Ga3NAs2 [Imm2]
functional: DFT (PBEsol)
mean atomic volume: 18.2 Å3/atom

fcc Th
functional: DFT (PBEsol)
density of states within about 0.4 eV of the Fermi energy: 1.320 states/eV per atom

PdLi [#187], Va_Pd[0] defect, supercell size: 36 atoms, chemical potential limit: Li-rich
functional: vdW-DF-C09
remark: doubtful: it includes the strain energy of another functional's geometry
E_form: 1.19 eV

GaBSb2 [#156], Va_Ga[0] defect (site 2 of 2), 32-atom simulation cell
functional: DFT (r2SCAN)
density of states within about 0.4 eV of the Fermi energy: 0.144 states/eV per atom